Q: What does HSEsol give for Au3Li2Er (P4/mmm) (in the LaLi2Au3 lattice) (remark: doubtful: the run may have ended in a false, metastable or unconverged electronic or spin state)?
A: The density of states within about 0.2 eV of the Fermi level is 0.491 states/eV per atom, the spin polarisation near the Fermi level is -49.18 % and the largest spin moment on one atom is 2.352 μB.

Task: estimate the HSE result for Zr3Sr4O10 (I4/mmm) (+3% uniaxial strain parallel to [100]).
Answer: volume 15.0 Å³/atom